First-principles data

formula & case & method & remark & result \\
\hline
a-Si3N4 slab terminated by NH2 (4.3 nm⁻²) and NH (4.3 nm⁻²) & reaction Mo(CO)6 → MoC6O6(NH2)* (in which the surface's Si-N bond parts, with what it took from the surface in brackets) at a full inhibitor layer of acetylacetone (enol) (bound by Hacac + NH2* → C5H7O2* + NH3; 3.4 per nm²), 1.16 nm² cell, gas at 10 Pa & transition-state theory on HSE06-D3(BJ)//r2SCAN+rVV10 & not checked against measurements; from a constrained structure, not a true saddle; its edge-sharing tetrahedra may be unusually reactive; one patch of a glass that a learned potential made; the final products' energy is unknown; the slab has a lower form; with estimated vibrations & log10 of the net rate per site in s⁻¹, ignoring competing reactions (150 °C) -48.4; log10 of the net rate per site in s⁻¹, ignoring competing reactions (250 °C) -39.2; log10 of the net rate per site in s⁻¹, ignoring competing reactions (350 °C) -32.9 \\
Cu2O(100) with 5.6 bridging OH/nm² (model of native copper oxide) & reaction Hf(NMe2)4 → Hf(NMe2)3* + NMe2* (Hf(NMe2)4 = tetrakis(dimethylamido)hafnium) at a full inhibitor layer of bis(dimethylamino)dimethylsilane (bound by SiMe2(NMe2)2 + H* → SiC4H12N* + C2H7N; 1.4 per nm²), less one molecule per cell,, 1.43 nm² cell, gas at 10 Pa & transition-state theory on r2SCAN+rVV10 & not checked against measurements; from a constrained structure, not a true saddle; in the adsorbed product the ligand only bridges to the surface; the product can fall back, so it assumes a further step that takes 1 s; with estimated vibrations & log10 of the net rate per site in s⁻¹, ignoring competing reactions (150 °C) -1.6; log10 of the net rate per site in s⁻¹, ignoring competing reactions (250 °C) -4.8; log10 of the net rate per site in s⁻¹, ignoring competing reactions (350 °C) -7.0 \\
bare W(110) & reaction C4H11OSi* → CH3* + C3H8OSi* at a full inhibitor layer of methoxytrimethylsilane (bound by SiMe3(OMe) → SiC4H11O* + ½ H2; 2.7 per nm²), 1.48 nm² cell & transition-state theory on rev-vdW-DF2//r2SCAN+rVV10 & r2SCAN+rVV10 missed its lab check on layers' densities and losses; a product that is written as adsorbed lies loose; other bonds change too; some of the layer's molecules broke further as it was packed; the product can fall back, so it assumes a further step that takes 1 s; the products may lie far above their lowest places & log10 of the net rate per site in s⁻¹, ignoring competing reactions (150 °C) -5.0; log10 of the net rate per site in s⁻¹, ignoring competing reactions (250 °C) -4.0; log10 of the net rate per site in s⁻¹, ignoring competing reactions (350 °C) -3.4; log10 of the net rate per site in s⁻¹, ignoring competing reactions (450 °C) -2.9 \\
amorphous SiO2 with 4.1 OH per nm² & reaction O-H* + RuO4 → O-RuO3(OH)* at a full inhibitor layer of butyl(dimethylamino)dimethylsilane (bound by SiMe2(nBu)(NMe2) + H* → SiC6H15* + C2H7N; 2.1 per nm²), 1.45 nm² cell, gas at 10 Pa & transition-state theory on optB88-vdW//r2SCAN+rVV10 & not checked against measurements; one patch of a glass that a learned potential made; the product can fall back, so it assumes a further step that takes 1 s; the slab has a lower form; with estimated vibrations & log10 of the net rate per site in s⁻¹, ignoring competing reactions (150 °C) -21.5; log10 of the net rate per site in s⁻¹, ignoring competing reactions (250 °C) -19.7; log10 of the net rate per site in s⁻¹, ignoring competing reactions (350 °C) -18.5 \\
Cu(100), with half a layer of Cl in fourfold hollows (c(2×2)) & reaction SiMe3(NMe2) → C5H14NSi* + H* (by C-H scission, on the surface's metal atoms; SiMe3(NMe2) = (dimethylamino)trimethylsilane), 1.01 nm² cell, gas at 10 Pa & transition-state theory on optB88-vdW//r2SCAN+rVV10 & r2SCAN+rVV10 missed its lab check on sticking probabilities; assumes that the H is carried off & log10 of the net rate per site in s⁻¹, ignoring competing reactions (150 °C) -10.2; log10 of the net rate per site in s⁻¹, ignoring competing reactions (250 °C) -8.5; log10 of the net rate per site in s⁻¹, ignoring competing reactions (350 °C) -7.4; log10 of the net rate per site in s⁻¹, ignoring competing reactions (450 °C) -6.5 \\
amorphous HfO2 with 6.7×10¹⁴ OH/cm² & reaction O-H* + HfCl4 → O-HfCl3* + HCl at a full inhibitor layer of 2,2,6,6-tetramethyl-3,5-heptanedione (enol) (bound by Hthd + OH* → C11H19O2* + H2O; 1.7 per nm²), 1.19 nm² cell, gas at 10 Pa & transition-state theory on r2SCAN+rVV10 & not checked against measurements; a surface atom is drawn up, over an unknown barrier; an unconfirmed saddle; one patch of a glass that a learned potential made; with estimated vibrations & log10 of the net rate per site in s⁻¹, ignoring competing reactions (150 °C) -8.2; log10 of the net rate per site in s⁻¹, ignoring competing reactions (250 °C) -6.9; log10 of the net rate per site in s⁻¹, ignoring competing reactions (350 °C) -5.9 \\
Si(100)-(2×1), with one H on each dimer atom & reaction MoO2Br2 → MoOBr2(H)* + O* (in which its Mo-O bond parts, with what it took from the surface in brackets), 1.18 nm² cell, gas at 10 Pa & transition-state theory on optB88-vdW//r2SCAN+rVV10 & r2SCAN+rVV10 missed its lab check on sticking probabilities & log10 of the net rate per site in s⁻¹, ignoring competing reactions (150 °C) -5.8; log10 of the net rate per site in s⁻¹, ignoring competing reactions (250 °C) -4.9; log10 of the net rate per site in s⁻¹, ignoring competing reactions (350 °C) -4.4; log10 of the net rate per site in s⁻¹, ignoring competing reactions (450 °C) -4.8 \\
TiN(111) with a full monolayer of O at the next-layer N lattice sites and 1/3 ML H bonded to O & reaction O-[C5H13O2Si]* + Hf(NMe2)4 → O-Hf(NMe2)3* + [C5H13O2Si]NMe2 (Hf(NMe2)4 = tetrakis(dimethylamido)hafnium) at a full inhibitor layer of trimethoxy(propyl)silane (bound by Si(nPr)(OMe)3 + H* → SiC5H13O2* + CH4O; 1.8 per nm²), 1.62 nm² cell, gas at 10 Pa & transition-state theory on optB88-vdW//r2SCAN+rVV10 & not checked against measurements; from a constrained structure, not a true saddle; other bonds change too; the final products' energy is unknown; with estimated vibrations & log10 of the net rate per site in s⁻¹, ignoring competing reactions (150 °C) -46.9; log10 of the net rate per site in s⁻¹, ignoring competing reactions (250 °C) -38.9; log10 of the net rate per site in s⁻¹, ignoring competing reactions (350 °C) -33.5 \\
clean Ru(0001) surface & reaction CHO2* → H* + CO2 at a full inhibitor layer of HCOOH (bound by HCOOH → CHO2* + ½ H2; 7.6 per nm²), 1.57 nm² cell & transition-state theory on optB88-vdW//r2SCAN+rVV10 & r2SCAN+rVV10 missed its lab check on layers' densities and losses; a higher saddle may lie on the way & log10 of the net rate per site in s⁻¹, ignoring competing reactions (150 °C) 1.8; log10 of the net rate per site in s⁻¹, ignoring competing reactions (250 °C) 3.9; log10 of the net rate per site in s⁻¹, ignoring competing reactions (350 °C) 5.4; log10 of the net rate per site in s⁻¹, ignoring competing reactions (450 °C) 6.5 \\
amorphous Al2O3 with 7.2 OH per nm² & reaction [C2H3O2]* + MoCl5 → Cl* + [C2H3O2]MoCl4* at a full inhibitor layer of acetic acid (bound by AcOH + OH* → C2H3O2* + H2O; 5.4 per nm²), 1.11 nm² cell, gas at 10 Pa & transition-state theory on rev-vdW-DF2//r2SCAN+rVV10 & not checked against measurements; an unconfirmed saddle; one patch of a glass that a learned potential made; other bonds change too; the product can fall back, so it assumes a further step that takes 1 s; the reference layer relaxed to a lower form; the slab has a lower form; with estimated vibrations & log10 of the net rate per site in s⁻¹, ignoring competing reactions (250 °C) -16.5; log10 of the net rate per site in s⁻¹, ignoring competing reactions (400 °C) -16.3; log10 of the net rate per site in s⁻¹, ignoring competing reactions (550 °C) -16.2 \\
bare Mo(110) & reaction Mo(NtBu)2(NMe2)2 → Mo(NtBu)(NMe2)2* + NtBu* (Mo(NtBu)2(NMe2)2 = bis(tert-butylimido)bis(dimethylamido)molybdenum) at a full inhibitor layer of butanethiol (bound by BuSH → C4H9S* + ½ H2; 5.9 per nm²), 1.54 nm² cell, gas at 10 Pa & transition-state theory on rev-vdW-DF2//r2SCAN+rVV10 & not checked against measurements; a surface atom is drawn up, over an unknown barrier; from a constrained structure, not a true saddle; the final products' energy is unknown; the top may be a constrained point on the way into the layer; with estimated vibrations & log10 of the net rate per site in s⁻¹, ignoring competing reactions (150 °C) -104.4; log10 of the net rate per site in s⁻¹, ignoring competing reactions (250 °C) -85.7; log10 of the net rate per site in s⁻¹, ignoring competing reactions (350 °C) -72.9 \\
AlN(0001) surface terminated by NH2 on three quarters of the top Al and by NH3 on the remaining quarter & reaction Mo(CO)6 → Mo(CO)5* + CO, 1.00 nm² cell, gas at 10 Pa & transition-state theory on rev-vdW-DF2//r2SCAN+rVV10 & this method missed its lab check on sticking probabilities; the polar slab has an unscreened field & log10 of the net rate per site in s⁻¹, ignoring competing reactions (150 °C) -13.3; log10 of the net rate per site in s⁻¹, ignoring competing reactions (250 °C) -10.7; log10 of the net rate per site in s⁻¹, ignoring competing reactions (350 °C) -8.9; log10 of the net rate per site in s⁻¹, ignoring competing reactions (450 °C) -7.6 \\